DFT results

Task: estimate the RPBE result for LiH6AsO6 (R3, No. 146) (compare: mixture).
Answer: V_0 (RPBE) 8.63 Å3/atom and energy of formation E_f at the RPBE level -1.036 eV per atom

Q: What does r²SCAN+U give for FeF4 (P21212)?
A: The theoretical density is 3.56 g/cm^3.

Task: estimate the HSE06+D3 result for cubic perovskite AgNiF3 (Pm-3m, No. 221).
Answer: calculated VBM–CBM gap 3.62 eV

Q: What does DFT-r2SCAN give for LaTh2FeSb6 (C2, No. 5)?
A: The E_form is -0.82 eV per atom.

Q: What does DFT-PBE give for ThMnNiGe2 (I-4m2, No. 119)?
A: The theoretical density is 9.18 g/cm^3, the decomposition energy (negative if stable) is 49 meV per atom, the E_coh is 5.03 eV per atom and the density of states at the Fermi energy is 0.69 per eV per atom.

Q: What does r²SCAN+rVV10 give for RbCa2InI6 (P2_1/m, No. 11)?
A: The net spin moment is 0.00 Bohr magnetons per atom.

Task: estimate the r²SCAN+U result for Sr2NiO2Cl2 (I4/mmm, No. 139).
Answer: maximum magnetic moment on an individual atom 1.63 Bohr magnetons, μ_0M_s 0.00 T and energy gain of the FM state over the most stable alternative spin configuration -102 meV per magnetic atom

Task: estimate the r²SCAN+rVV10 result for Ag6V2F9 (P3, No. 143).
Answer: V/N 13.6 Å3/atom

Q: What does DFT-r2SCAN give for Fe2TcGa (Fm-3m, No. 225)?
A: The net spin moment is 0.00 Bohr magnetons per atom.

Task: estimate the DFT-HSE06 result for RbZrAsS (R3m, No. 160).
Answer: E_form -1.27 eV per atom

Q: What does DFT-r2SCAN give for SmAg2In (Fm-3m)?
A: The theoretical density is 9.20 g/cm^3, the decomposition energy (negative if stable) is -22 meV per atom and the density of states at the Fermi energy is 0.33 per eV per atom.

Task: estimate the r²SCAN+rVV10 result for CsFeNbO4 (I-4).
Answer: maximum magnetic moment on an individual atom 3.22 Bohr magnetons, μ_0M_s 0.00 T and energy gain of the FM state over the most stable alternative spin configuration -10.6 meV per magnetic atom